Q: What does r2SCAN+rVV10 give for a cadmium dopant on a vanadium site in orthorhombic VMgO3 (space group Cmcm, orthorhombic) (substituted fraction x = 1/8) (remark: doubtful: it includes the strain energy of another functional's geometry)?
A: The substitution energy is 4.99 eV.

Task: estimate the r2SCAN meta-GGA result for Ca substituting for K (site 1 of 2) in K2BaSnI6 (space group R3) (1 in 6).
Answer: substitution energy 0.20 eV